Computed values

Compound, Symmetry, Case, Functional, Result
Zr-Au-In compound ZrAuIn, "P63mc, hexagonal", "(11-20) slab, 4.6 Å film", DFT (PBEsol), work function 4.41 eV
GaPSe4, "P-42c, tetragonal", "Cl substitutional on Se, 1 in 32", HSE06+D3, calculated widest gap near the Fermi level 1.166 eV; calculated gap between filled and empty levels 1.166 eV; net spin moment of the cell 1 μB; largest spin moment on one atom 0.210 μB
Ti5Rh, P4/mmm, -, DFT (r2SCAN), density of states within about 0.4 eV of the Fermi level 1.186 states/eV per atom
calcium zinc antimonide (Ca5Zn2Sb), "Fmmm, orthorhombic", "neutral Zn-site vacancy (site 1 of 2), 32-atom cell, from the pure elements", DFT (PBEsol), defect formation energy 0.78 eV